Simulation summary

GeC7 (P-43m), -0.5% (001) biaxial strain
functional: HSEsol
calculated band gap: 3.27 eV

ordered In0.25Ga0.75P (R3m), +1.6% (11-20) biaxial strain
functional: r2SCAN+rVV10
calculated band gap: 1.25 eV

ordered In0.5Ga0.5Se (P-6m2)
functional: PBE+D3
calculated band gap: 0.43 eV

HfSTe, sheet, +2.25% biaxial strain in its plane
functional: HSE06@PBE
calculated band gap: 0.92 eV

Hf2TiSiO8 (I-4m2), +3.6% shear strain between [110] and [001]
functional: GW (G₀W₀@PBEsol)
calculated band gap: 6.18 eV

ordered Ge1.5Si1.5N4 (R3), uniaxial strain ∥ [0001]: -3.6%, transverse dimensions constant
functional: HSE06@PBE
calculated band gap: 4.78 eV

VSnSSe3 (P3m1), with the lattice vectors of VPtSSe3
functional: rev-vdW-DF2
calculated band gap: 0.00 eV

ordered Si0.5Ge0.5 (P6_3/mmc), +1.2% uniaxial deformation along [11-20]
functional: PBE0@PBE
calculated band gap: 1.52 eV
expt.: Si0.5Ge0.5 (alloy, amorphous): optical gap = 1.43 eV (film, hydrogenated a-Si,Ge:H, about 50 at.% Ge, magnetron sputtered, Tauc plot)